a-In–Ga–Zn–O with cation ratio In:Ga:Zn = 1:4:1, O atom (neighbours Ga at 1.77 Å (which has 4 O), Zn at 1.89 Å (3 O), Zn at 1.97 Å (4 O); 2.94 Å from the defect) at an O vacancy (charge +2; the missing O was bonded to 3 Ga; nearest metals Ga at 2.3 Å, Ga at 2.3 Å, Ga at 2.9 Å, Zn at 3.0 Å and Ga at 3.0 Å) by LAK ΔSCF on r²SCAN geometries (remark: not checked against measurements; a learned potential made the glass; includes a lasting rearrangement of the glass; without the cell's charged background, about 0.2 eV higher per unit of positive charge) → O 1s core-level binding energy shift relative to the O average in the defect-free film 0.23 eV
CaSi (calcium monosilicide) in Cmcm, #63, randomly distributed substitutional Ca on Si sites, concentration 12% on the silicon sublattice, 6.2 per 100 sites overall by PBEsol (remark: many defects may have changed form on relaxing) → typical Si–Si nearest-neighbor distance 2.45 angstrom, typical shortest Si–Ca distance for each Si atom 2.97 angstrom, typical Ca–Ca nearest-neighbor distance 3.38 angstrom
a shorted capacitor of polar (Pca21) HfO2 (001) between Mo(110) electrodes, 8 cation planes thick, bcc Mo strained to fit the film, abrupt single-domain model, polarization counted from cubic fluorite, with 1/2 O removed and 1/2 N added for each outermost cation at its top interface, polarized away from the top interface by RPBE on r²SCAN+rVV10 geometries (remark: not checked against measurements) → shift in the top-electrode electron injection barrier, referenced to the stoichiometric interface 0.15 eV
elementary step SiHCl<sub>3</sub>* → SiHCl<sub>2</sub>* + Cl* on the Si-terminated (111) surface of NiSi<sub>2</sub> at a preadsorbed Si coverage of 15.6 nm⁻², supercell area of 1.15 nm² by optB88-vdW//rev-vdW-DF2 (remark: the same calculation in rev-vdW-DF2 missed its lab check on clean surfaces' barriers; the saddle is mainly another motion than the bond's breaking) → forward activation barrier from the adsorbed reactant 0.45 eV, transition-state energy referenced to the vapour-phase reactant 0.00 eV, change in transition-state energy from the clean surface, with both energies relative to the gas 0.02 eV